DFT results

r2SCAN+rVV10 gives a short-circuited ZrN(111)/Al0.75Y0.25N(0001)/ZrN(111) capacitor with a wurtzite film and N-terminated electrodes (t = 8 cation planes, chain-ordered alloy with zigzag chains of the less abundant cation, B1 ZrN lattice-matched to the film by strain, single domain, numbering starting at the interface P points away from) (remark: not checked against measurements; an electrode reconstructed; an interface reacted) a mean cation Bader charge q_Bader in cation plane 1 of 2.32 e, a mean cation Bader charge q_Bader in cation plane 2 of 2.29 e, a mean cation Bader charge q_Bader in cation plane 3 of 2.28 e, a mean cation Bader charge q_Bader in cation plane 4 of 2.28 e, a mean cation Bader charge q_Bader in cation plane 5 of 2.28 e and a mean cation Bader charge q_Bader in cation plane 6 of 2.28 e.
r2SCAN+rVV10 predicts that a short-circuited W(110)/ZrO2(001)/W(110) capacitor with a polar Pca2_1 film (8 cation planes thick, bcc W strained to fit the film, abrupt single-domain model, polarization counted from cubic fluorite, with 1/2 O removed and 1/2 F added for each outermost cation at its top interface, polarized away from the top interface, planes counted from the interface that the polarization points away from) (remark: not checked against measurements) has a mean cation Bader charge q_Bader in cation plane 1 of 2.47 e, a mean cation Bader charge q_Bader in cation plane 2 of 2.68 e, a mean cation Bader charge q_Bader in cation plane 3 of 2.68 e, a mean cation Bader charge q_Bader in cation plane 4 of 2.68 e, a mean cation Bader charge q_Bader in cation plane 5 of 2.68 e and a mean cation Bader charge q_Bader in cation plane 6 of 2.68 e.